the reaction chd* → cyclo[CH2CHCHCHCHCH]* + H* on Mo(110) precovered with 10.7 O per nm², 1.12 nm² cell, chd: 1,3-cyclohexadiene | optB88-vdW//rev-vdW-DF2 (remark: the same calculation in rev-vdW-DF2 missed its lab check on clean surfaces' barriers; the layer has a lower arrangement that the search missed; the layer rearranges into a higher form than its reference, and a lower one may exist) | change in transition-state energy from the clean surface, with both energies relative to the gas: 0.62 eV